First-principles data

Rh2Co3Ni (space group C2/m), -1% uniaxial strain along [001] by r2SCAN -> longest Rh bond length in the first coordination shell 2.670 angstrom, average lateral strain 0.354 %
Cd2Zn3S3Se2 (space group Imm2, No. 44), ε_biax = +1% in the (010) plane by r²SCAN+D3(BJ)-ATM -> average volume per atom 23.0 Å³/atom
ZnPbBi2 (space group I-42d, No. 122) by PET-OMat-S (machine-learned potential) -> average volume per atom 37.7 Å³/atom
As3PTe6 (space group Cm, No. 8) by r²SCAN+D3(BJ) -> ρ_calc 5.908 g/cm3, average nearest-neighbor distance ⟨d_NN⟩ 2.665 angstrom, lattice constant a 14.52 angstrom, lattice parameter b 3.983 angstrom, cell length c 9.964 angstrom, conventional unit cell angle β 94.86 °
PbMgSSe (space group C2/m, No. 12) by r2SCAN -> frequency of the lowest Γ-point optical mode (negative values denote imaginary frequencies) 47.33 cm⁻¹, mean κ_lat (T = 300 K) 1.174 W/m-K, directionally averaged lattice thermal conductivity at room temperature without isotope scattering 1.178 W/m-K
SrAg2Se2 (space group P-3m1) by vdW-DF3-opt1 -> VRH shear modulus G 18.41 GPa, VRH Young's modulus 49.93 GPa, second-order elastic constant C11 92.25 GPa, second-order elastic constant C12 43.34 GPa, second-order elastic constant C13 40.33 GPa
Li5CuO4 (space group C2/m, No. 12), -1.5% (100) biaxial strain, out-of-plane dimension fixed by PBEsol+U -> strain energy 2.654 meV/atom, average in-plane stress (tensile positive) -3.121 GPa
Cs4TlCl5 (space group I4, No. 79), ε_[100] = +2.4%, uniaxial by r²SCAN+SOC -> average volume per atom 41.4 Å³/atom